We ran DFT-LDA on a substitutional W impurity at the Fe site (WFe) (site 4 of 5) in Ni2Pt3Fe7 (P2/m) (1 in 14) and found that its density of states within about 0.4 eV of the Fermi energy is 1.014 states/eV per atom, its near-EF spin polarization is -30.60 %, its total spin moment per cell is 36.25 Bohr magnetons and its highest spin magnetic moment among all atomic sites is 2.697 Bohr magnetons.
We ran HSE06 hybrid DFT on a neutral Ti monovacancy (VTi) (site 3 of 3) in H2Ti6O13 (C2/m) (42-atom cell) (remark: doubtful: two programs disagree under PBEsol) and found that its calculated largest energy gap near the Fermi level is 2.194 eV, its calculated gap between the highest occupied and lowest unoccupied levels is 2.194 eV, its total spin moment per cell is 2 Bohr magnetons and its highest spin magnetic moment among all atomic sites is 0.757 Bohr magnetons.
When Al3Ag5 (R3m) is calculated with HSE06 hybrid DFT, the density of states within about 0.2 eV of the Fermi energy is 0.292 states/eV per atom.
When MoZrSi (Fmmm) is calculated with PET-MAD-S 1.6 (machine-learned potential), the V/N is 17 A^3/atom.
When a Sn4CdTe5(110) slab (I4/mmm) (9.4 Å film) is calculated with DFT (PBEsol), the specific surface energy is 0.3 J/m^2.
When a Ga2Nb2Ti(101) slab (P4/mbm) (12.4 Å film) is calculated with HSE06 hybrid DFT (remark: doubtful: it includes the strain energy of another functional's geometry), the specific surface energy is 2.4 J/m^2.
When PuNiC2 (Amm2) is calculated with HSE03, the density of states within about 0.2 eV of the Fermi energy is 0.297 states/eV per atom, the near-EF spin polarization is 29.22 % and the highest spin magnetic moment among all atomic sites is 4.550 Bohr magnetons.
When a substitutional Br impurity at the N site (BrN) in zinc-blende GaN (F-43m) (1 in 16) is calculated with OFR2 (remark: doubtful: it includes the strain energy of another functional's geometry), the substitution energy is 5.2 eV.